1. amorphous In-Ga-Zn-O (In:Ga:Zn = 2:3:1), Ga atom (bonded to 5 O; 3.75 Å from the defect) at an O vacancy (charge 0; the missing O was bonded to 2 In, 1 Ga and 1 Zn; nearest metals Zn at 1.4 Å, In at 1.8 Å, In at 2.3 Å, Ga at 2.7 Å and Ga at 3.8 Å): r2SCAN (remark: not checked against measurements; a learned potential made the glass; with the core hole its sign may differ) initial-state Ga 1s core-level shift (CLS) from the mean Ga binding energy in the defect-free film -0.06 eV, change in the atom's initial-state Ga 1s binding energy on introducing the defect -0.23 eV
2. amorphous In-Ga-Zn-O (In:Ga:Zn = 1:1:2), Ga atom (bonded to 4 O; 3.89 Å from the defect) (the higher in shift of 2 such) at an O vacancy holding one H (charge +1; as H on metal; the missing O was bonded to 1 In and 2 Zn; nearest metals Zn at 1.9 Å, Zn at 1.9 Å, In at 2.8 Å, Ga at 3.2 Å and Ga at 3.4 Å): r2SCAN (remark: not checked against measurements; a learned potential made the glass; without the cell's charged background, about 0.2 eV higher per unit of positive charge; with the core hole its sign may differ) initial-state Ga 1s core-level shift (CLS) from the mean Ga binding energy in the defect-free film -0.14 eV, change in the atom's initial-state Ga 1s binding energy on introducing the defect -0.12 eV
3. amorphous ternary oxide containing gallium and zinc in a mole ratio of 2 to 1, Ga atom (bonded to 4 O; 3.94 Å from the defect) at interstitial H (charge +1; as a hydroxyl; nearest metals Ga at 2.5 Å, Ga at 2.6 Å, Ga at 2.7 Å, Zn at 2.9 Å and Ga at 2.9 Å): r2SCAN (remark: not checked against measurements; a learned potential made the glass; includes a lasting rearrangement of the glass; without the cell's charged background, about 0.2 eV higher per unit of positive charge; with the core hole its sign may differ) initial-state Ga 1s core-level shift (CLS) from the mean Ga binding energy in the defect-free film 0.49 eV, change in the atom's initial-state Ga 1s binding energy on introducing the defect 0.14 eV
4. amorphous ternary oxide containing indium and gallium in a mole ratio of 1 to 1, Ga atom (bonded to 4 O; 3.83 Å from the defect) at an O vacancy (charge 0; the missing O was bonded to 3 Ga; nearest metals Ga at 1.5 Å, Ga at 1.6 Å, Ga at 2.4 Å, In at 3.4 Å and Ga at 3.4 Å): r2SCAN (remark: not checked against measurements; a learned potential made the glass; with the core hole its sign may differ) initial-state Ga 1s core-level shift (CLS) from the mean Ga binding energy in the defect-free film 0.20 eV, change in the atom's initial-state Ga 1s binding energy on introducing the defect -0.12 eV
5. amorphous In-Ga-Zn-O (In:Ga:Zn = 1:4:1), Ga atom (with a share of the trapped electrons; neighbours O at 1.91, 1.92 and 1.95 Å; nearest metal Zn at 2.41 Å; 1.73 Å from the defect) at an O vacancy holding one H (charge -1; as H on metal; the missing O was bonded to 2 Ga and 1 Zn; nearest metals Zn at 1.6 Å, Ga at 1.7 Å, Ga at 1.9 Å, Ga at 3.2 Å and Ga at 3.2 Å): r2SCAN (remark: not checked against measurements; a learned potential made the glass; metals trap two of the electrons, and in HSE06 such forms are almost never as stable as charge +1; without the cell's charged background, about 0.2 eV higher per unit of positive charge; with the core hole its sign may differ) initial-state Ga 1s core-level shift (CLS) from the mean Ga binding energy in the defect-free film 0.02 eV, change in the atom's initial-state Ga 1s binding energy on introducing the defect -0.38 eV